Computed values

a-InGaZnO4 (low density, 5.53 g/cc), O atom (bonded to 1 Ga and 3 Zn; 2.66 Å from the defect) at interstitial H (charge -1; as H on metal; nearest metals Ga at 1.7 Å, Ga at 2.0 Å, Zn at 2.9 Å, Ga at 2.9 Å and Ga at 3.4 Å) by LAK on r2SCAN geometries (remark: such values missed their lab check; a learned potential made the glass; usually not the lowest form at this charge; includes a lasting rearrangement of the glass) → ¹⁷O quadrupolar coupling constant C_Q -1.66 MHz